Calculated properties

PBE gives tetragonal SrNbO3 [P4/mbm] a DOS within ~0.2 eV of E_F of 0.260 states/eV per atom.